DFT results

According to r²SCAN, FePd₁₂Cu₆ (space group R3̄) has a Bader volume averaged over Fe sites of 10.5 Å3, a Bader volume averaged over Pd sites of 15.3 Å3 and a Bader volume averaged over Cu sites of 11.4 Å3.

At the r²SCAN+rVV10 level, Ta₃Pd₃Te₁₄ (space group P2₁/m) shows a Bader partial charge averaged over Pd sites of -0.21 e, a Bader partial charge averaged over Ta sites of 1.40 e and a Bader partial charge averaged over Te sites of -0.26 e.

According to r²SCAN, Au₇Sn₅ (space group P1̄) has a NN Au–Sn separation of 2.74 Å.

According to r²SCAN shifted to the HSE06 gap, NaScSiS4 (space group P21/m) has a refractive index at 589 nm nearly normal to the ab plane of 2.31, a b-axis refractive index at 589 nm of 2.35 and a principal refractive index at 589 nm (7° from a) of 2.45.

At the r²SCAN level, Ca₃Mg₃Ga₈ (space group Immm) shows an absorption cross section per particle volume (C_abs/V) for a small sphere immersed in water, 400 to 700 nm of 10 μm²/μm³ and an absorption cross section per particle volume (C_abs/V) for a small sphere immersed in water, 700 to 1350 nm of 4.4 μm²/μm³.

At the r²SCAN+rVV10 level, Rb₄Sc₃PaSe₈ (space group R3̄m) shows a protactinium site moment of 1.09 μ_B.

At the HSE level, C9H12N4S2 (space group Fdd2) shows a computed direct band gap of 4.23 eV and a computed band gap with SOC of 4.18 eV.

According to r²SCAN+U, Ba₃MnTi₂O₉ (space group P6₃mc) has a shear modulus μ of 82.7 GPa, an elastic modulus of 205 GPa, a ν of 0.24, a density ρ of 5.99 g/cm^3, a bulk modulus under hydrostatic loading of 132 GPa and a universal anisotropy index A^U of 0.16.

At the r²SCAN level, CaYMg₂ (space group Fm3̄m) shows an absorption cross section per particle volume (C_abs/V) for a small sphere immersed in water, 400 to 700 nm of 29 μm²/μm³ and an absorption cross section per particle volume (C_abs/V) for a small sphere immersed in water, 700 to 1350 nm of 8.1 μm²/μm³.

At the r²SCAN level, Pr2Fe17N3 (space group R-3m) shows an atomic volume of 12.9 Å3/atom.

According to r²SCAN+U, Na₂SrNpF₈ (space group I4̄m2) has an enthalpy of formation of -3.75 eV atom⁻¹.

At the r²SCAN level, Zr₂Au (space group I4/mmm) shows a shear modulus μ of 47.3 GPa, an elastic modulus of 126 GPa, a ν of 0.34, a density ρ of 9.93 g/cm^3, a bulk modulus under hydrostatic loading of 128 GPa and a universal anisotropy index A^U of 0.86.